Calculated properties

r2SCAN+rVV10 predicts that Ba2CdO3 in Pnma, No. 62 has a magnetization M of 0.00 Bohr magnetons per atom.